DFT results

crystal & space group & functional & mean atomic volume [Å³ per atom] \\
\hline
ordered Cd0.8Zn0.2S & I-4m2 & revTPSS & 24.3 \\